At the r²SCAN level, Na₂TlIn₆ [R3̄m, No. 166] shows a Fermi-level DOS projected onto Tl 6s orbitals (per eV per Tl atom) of 0.087, a Fermi-level DOS projected onto Tl 6p orbitals (per eV per Tl atom) of 0.24, a Fermi-level DOS projected onto In 5s orbitals (per eV per In atom) of 0.084 and a Fermi-level DOS projected onto In 5p orbitals (per eV per In atom) of 0.40. According to r2SCAN+rVV10, Tl3SbS4 [P-1] has a minimum Sb–S interatomic distance of 2.34 angstrom and a minimum Tl–S interatomic distance of 3.03 angstrom. According to r²SCAN, Sc4Ir2Pd [R-3m] (remark: metallic, and in good metals electrons carry most of the heat) has a bulk/shear modulus ratio of 2.55, a longitudinal wave velocity of 4.81 km s⁻¹, a S-wave velocity VS of 2.44 km s⁻¹, a mean acoustic wave velocity of 2.73 km s⁻¹, a Debye temperature TD of 306 K and a lower limit of lattice thermal conductivity of 0.76 W/mK. According to r²SCAN, Rb₃NaW₂O₈ [P3̄m1, No. 164] has an electron occupation of the 4p subshell per rubidium atom of 6.0, a DOS-weighted average of E − E_VBM over occupied Rb 4p states of -8.23 eV, an electron occupation of the 5d subshell per tungsten atom of 3.2, a DOS-weighted average of E − E_VBM over occupied W 5d states of -2.90 eV, an electron occupation of the 2p subshell per oxygen atom of 4.9 and a DOS-weighted average of E − E_VBM over occupied O 2p states of -1.37 eV. According to r²SCAN, Cu₆GeMoS₈ [P6₃mc, No. 186] has a DOS-weighted average of E − E_VBM over occupied Mo 4d states of -4.36 eV, an electron occupation of the 3p subshell per sulfur atom of 4.7 and a DOS-weighted average of E − E_VBM over occupied S 3p states of -4.06 eV. At the r2SCAN+rVV10 level, TiBi₄ [P4/mcc, No. 124] shows an imaginary part of the interband dielectric function at 3 eV of 19 and an imaginary part of the interband dielectric function at 5 eV of 6.8. According to r²SCAN, Cs₂Pb(TeO₃)₂ [R3̄m, No. 166] has a conduction-band effective mass of 0.75 m_0. According to r2SCAN shifted to the HSE06 gap, Rb2CeO3 [C2/m] has a long-wavelength refractive index of 1.88, an optical permittivity ε_opt of 3.54, a real refractive index (589 nm) of 1.93, a Δn(λ → ∞) of 0.087, a birefringence at 589 nm of 0.105 and a νd of 22.